Simulation summary

PbMn2Cl6 [No. 162], +2% uniaxial strain along [0001], other dimensions held; DFT (r2SCAN); magnetic moment: 1.11 μB/atom
ordered CoNiGe0.5Si0.5 [No. 99], on the lattice of Pt2Ni2GeSi; DFT (LDA); magnetic moment: 0.21 μB/atom
CoZr4N5 [No. 87], spins alternating (001) planes; DFT (PBEsol); magnetic moment: 0.00 μB/atom
Rb3NiO2 [P42/mnm], +2.25% uniaxial strain along [110]; hybrid DFT (HSE06); magnetic moment: 0.17 μB/atom